First-principles data

CoNiPd3 in P21/m, no. 11; r²SCAN; 3d-projected electron count per Co site in the occupied bands: 7.6; normalized first moment of the occupied Co 3d projected density of states about EF: -2.83 eV; 3d-projected electron count per Ni site in the occupied bands: 8.7; normalized first moment of the occupied Ni 3d projected density of states about EF: -2.09 eV; 4d-projected electron count per Pd site in the occupied bands: 9.3; normalized first moment of the occupied Pd 4d projected density of states about EF: -3.01 eV
La6Au2In in Immm, no. 71; r²SCAN; 5d-projected electron count per La site in the occupied bands: 2.2; normalized first moment of the occupied La 5d projected density of states about EF: -1.39 eV; 4f-projected electron count per La site in the occupied bands: 0.1; normalized first moment of the occupied La 4f projected density of states about EF: -1.31 eV; 5d-projected electron count per Au site in the occupied bands: 9.5; normalized first moment of the occupied Au 5d projected density of states about EF: -5.13 eV
PdAu2Ga6 in Immm, no. 71; r²SCAN; 4d-projected electron count per Pd site in the occupied bands: 9.2; normalized first moment of the occupied Pd 4d projected density of states about EF: -4.00 eV; 5d-projected electron count per Au site in the occupied bands: 9.5; normalized first moment of the occupied Au 5d projected density of states about EF: -5.69 eV; 4s-projected electron count per Ga site in the occupied bands: 1.2; normalized first moment of the occupied Ga 4s projected density of states about EF: -6.33 eV
Ca2GaSn2 in P4/mbm, no. 127; r²SCAN; 4s-projected electron count per Ga site in the occupied bands: 1.4; normalized first moment of the occupied Ga 4s projected density of states about EF: -5.98 eV; 4p-projected electron count per Ga site in the occupied bands: 2.4; normalized first moment of the occupied Ga 4p projected density of states about EF: -2.64 eV; 5s-projected electron count per Sn site in the occupied bands: 1.5; normalized first moment of the occupied Sn 5s projected density of states about EF: -7.35 eV
PbMn(SO4)2 in P43212, no. 96; r²SCAN+U; 3p-projected electron count per S site in the occupied bands: 1.2; occupied S 3p band centre relative to the VBM: -6.91 eV; 2p-projected electron count per O site in the occupied bands: 4.9; occupied O 2p band centre relative to the VBM: -3.69 eV
Co(H2PO4)2·2H2O in P21/c, no. 14; r²SCAN+U+rVV10; 2p-projected electron count per O site in the occupied bands: 5.0; occupied O 2p band centre relative to the VBM: -4.02 eV
Pd8BiTe2 in C2/m, no. 12; r²SCAN; 4d-projected electron count per Pd site in the occupied bands: 9.3; normalized first moment of the occupied Pd 4d projected density of states about EF: -2.84 eV; 6s-projected electron count per Bi site in the occupied bands: 1.7; normalized first moment of the occupied Bi 6s projected density of states about EF: -11.48 eV; 6p-projected electron count per Bi site in the occupied bands: 3.0; normalized first moment of the occupied Bi 6p projected density of states about EF: -4.47 eV
PdPtAgB in R3m; r²SCAN; 2p-projected electron count per B site in the occupied bands: 2.4; normalized first moment of the occupied B 2p projected density of states about EF: -5.45 eV
ScPtCu in Cmcm, no. 63; r²SCAN; 3d-projected electron count per Sc site in the occupied bands: 1.8; normalized first moment of the occupied Sc 3d projected density of states about EF: -2.86 eV; 5d-projected electron count per Pt site in the occupied bands: 9.1; normalized first moment of the occupied Pt 5d projected density of states about EF: -3.63 eV; 3d-projected electron count per Cu site in the occupied bands: 9.8; normalized first moment of the occupied Cu 3d projected density of states about EF: -2.67 eV
CuMg2F6 in Cmce, no. 64; r²SCAN+U; 3d-projected electron count per Cu site in the occupied bands: 9.1; occupied Cu 3d band centre relative to the VBM: -2.30 eV; 2p-projected electron count per F site in the occupied bands: 5.8; occupied F 2p band centre relative to the VBM: -2.38 eV
MnRh2IrO8 in Cmmm, no. 65; r²SCAN+U; 2p-projected electron count per O site in the occupied bands: 4.8; normalized first moment of the occupied O 2p projected density of states about EF: -4.71 eV
Na5V2N5 in C2/m, no. 12; r²SCAN; 3d-projected electron count per V site in the occupied bands: 3.2; occupied V 3d band centre relative to the VBM: -2.79 eV; 2p-projected electron count per N site in the occupied bands: 4.3; occupied N 2p band centre relative to the VBM: -2.11 eV
LiCaSi2 in Pnma, no. 62; r²SCAN; 3p-projected electron count per Si site in the occupied bands: 3.4; normalized first moment of the occupied Si 3p projected density of states about EF: -2.69 eV
Ca5Pt2Bi in I4/mcm, no. 140; r²SCAN; 5d-projected electron count per Pt site in the occupied bands: 9.5; normalized first moment of the occupied Pt 5d projected density of states about EF: -3.08 eV; 6s-projected electron count per Bi site in the occupied bands: 1.9; normalized first moment of the occupied Bi 6s projected density of states about EF: -11.01 eV; 6p-projected electron count per Bi site in the occupied bands: 4.8; normalized first moment of the occupied Bi 6p projected density of states about EF: -2.47 eV
Zr3PtS in Cmcm, no. 63; r²SCAN; 4d-projected electron count per Zr site in the occupied bands: 3.1; normalized first moment of the occupied Zr 4d projected density of states about EF: -2.58 eV; 5d-projected electron count per Pt site in the occupied bands: 8.8; normalized first moment of the occupied Pt 5d projected density of states about EF: -4.20 eV; 3p-projected electron count per S site in the occupied bands: 4.4; normalized first moment of the occupied S 3p projected density of states about EF: -6.11 eV
Cs2AgCuF6 in I4/mmm; r²SCAN+U; 2p-projected electron count per F site in the occupied bands: 5.7; occupied F 2p band centre relative to the VBM: -2.93 eV
EuAg4In8 in I4/mmm, no. 139; r²SCAN; 5d-projected electron count per Eu site in the occupied bands: 1.8; normalized first moment of the occupied Eu 5d projected density of states about EF: -2.74 eV; 4f-projected electron count per Eu site in the occupied bands: 6.9; normalized first moment of the occupied Eu 4f projected density of states about EF: -0.56 eV; 4d-projected electron count per Ag site in the occupied bands: 9.8; normalized first moment of the occupied Ag 4d projected density of states about EF: -5.47 eV
C9H4ClErN2O8 in P-1; r²SCAN+rVV10; 5d-projected electron count per Er site in the occupied bands: 1.1; occupied Er 5d band centre relative to the VBM: -5.27 eV; 2p-projected electron count per C site in the occupied bands: 2.5; occupied C 2p band centre relative to the VBM: -5.08 eV; 2p-projected electron count per O site in the occupied bands: 4.6; occupied O 2p band centre relative to the VBM: -4.25 eV
NaLiCuH3 in P21/m, no. 11; r²SCAN; 3d-projected electron count per Cu site in the occupied bands: 9.8; occupied Cu 3d band centre relative to the VBM: -2.16 eV; 1s-projected electron count per H site in the occupied bands: 1.5; occupied H 1s band centre relative to the VBM: -3.47 eV
PdSnAs in P21/c, no. 14; r²SCAN; 4s-projected electron count per As site in the occupied bands: 1.7; normalized first moment of the occupied As 4s projected density of states about EF: -11.08 eV; 4p-projected electron count per As site in the occupied bands: 3.5; normalized first moment of the occupied As 4p projected density of states about EF: -3.33 eV
KCu4(PO4)3 in P-1; r²SCAN+U; 3p-projected electron count per K site in the occupied bands: 6.0; occupied K 3p band centre relative to the VBM: -11.20 eV; 3d-projected electron count per Cu site in the occupied bands: 9.2; occupied Cu 3d band centre relative to the VBM: -3.31 eV; 3p-projected electron count per P site in the occupied bands: 1.0; occupied P 3p band centre relative to the VBM: -5.31 eV
LiAcHf2N4 in Cmcm; r²SCAN; 2p-projected electron count per N site in the occupied bands: 4.2; occupied N 2p band centre relative to the VBM: -2.33 eV
RhNb3Te6 in P6322, no. 182; r²SCAN; 5p-projected electron count per Te site in the occupied bands: 4.1; normalized first moment of the occupied Te 5p projected density of states about EF: -3.73 eV
Gd3Lu5O12 in P1; r²SCAN; 4f-projected electron count per Lu site in the occupied bands: 14; occupied Lu 4f band centre relative to the VBM: -1.69 eV; 2p-projected electron count per O site in the occupied bands: 4.9; occupied O 2p band centre relative to the VBM: -1.94 eV
YBi2F11 in Ibam, no. 72; r²SCAN; 4d-projected electron count per Y site in the occupied bands: 0.9; normalized first moment of the occupied Y 4d projected density of states about EF: -3.99 eV; 6s-projected electron count per Bi site in the occupied bands: 1.4; normalized first moment of the occupied Bi 6s projected density of states about EF: -8.15 eV; 6p-projected electron count per Bi site in the occupied bands: 0.9; normalized first moment of the occupied Bi 6p projected density of states about EF: -5.18 eV
Mg16MnAl12 in R3m, no. 160; r²SCAN; 3d-projected electron count per Mn site in the occupied bands: 5.6; normalized first moment of the occupied Mn 3d projected density of states about EF: -3.40 eV; 3p-projected electron count per Al site in the occupied bands: 3.0; normalized first moment of the occupied Al 3p projected density of states about EF: -3.26 eV
EuSnF7 in P21/c, no. 14; r²SCAN; 5p-projected electron count per Sn site in the occupied bands: 0.7; occupied Sn 5p band centre relative to the VBM: -4.33 eV; 2p-projected electron count per F site in the occupied bands: 5.6; occupied F 2p band centre relative to the VBM: -2.55 eV
NaTlGaBr3 in P21/m, no. 11; r²SCAN+rVV10; 4p-projected electron count per Br site in the occupied bands: 5.4; occupied Br 4p band centre relative to the VBM: -3.03 eV
Sr3CoRhO6 in C2/c, no. 15; r²SCAN+U; 3d-projected electron count per Co site in the occupied bands: 7.2; occupied Co 3d band centre relative to the VBM: -3.48 eV; 4d-projected electron count per Rh site in the occupied bands: 7.0; occupied Rh 4d band centre relative to the VBM: -3.36 eV; 2p-projected electron count per O site in the occupied bands: 5.2; occupied O 2p band centre relative to the VBM: -2.89 eV
Ba2MgPt4In3 in P-4m2, no. 115; r²SCAN; 5p-projected electron count per In site in the occupied bands: 2.3; normalized first moment of the occupied In 5p projected density of states about EF: -2.98 eV
LaPdAl in Pnma, no. 62; r²SCAN; 3p-projected electron count per Al site in the occupied bands: 2.1; normalized first moment of the occupied Al 3p projected density of states about EF: -2.43 eV
Sr4AuSn in C2/c, no. 15; r²SCAN; 5d-projected electron count per Au site in the occupied bands: 9.9; normalized first moment of the occupied Au 5d projected density of states about EF: -4.71 eV; 5s-projected electron count per Sn site in the occupied bands: 1.8; normalized first moment of the occupied Sn 5s projected density of states about EF: -7.00 eV; 5p-projected electron count per Sn site in the occupied bands: 4.4; normalized first moment of the occupied Sn 5p projected density of states about EF: -1.50 eV